DFT results

GeSe₂ with an amorphous structure, one Ne atom, most stable site in a single supercell, center 3.45 Å from the nearest unperturbed host atom, shortest guest–host distance d(Ne–Se) = 3.50 Å, static by r²SCAN+rVV10 (remark: a learned potential made the glass) -> largest harmonic wavenumber of the guest species with the host immobilized 70 cm⁻¹, 2nd highest harmonic eigenfrequency of the guest with the glass immobilised 40 cm⁻¹